Crystal & Method & Result \\
\hline
H-Si(NH)-O-Si-Cl dimer structure at +0.5% strain & VASP (PBE, half hole) & N 1s shift -1.42 eV; Si 2p shift of the left atom 1.13 eV \\
silicon dimer terminated by H2N– (left) and –Cl (right) at a strain of +1.5% & Quantum ESPRESSO (PBE, equivalent core) & N 1s shift -0.22 eV \\
NC–Si–O–Si–H surface dimer under +0.5% strain & r2SCAN ΔSCF with a full core hole & N 1s shift -1.00 eV; Si 2p shift of the left atom 1.47 eV \\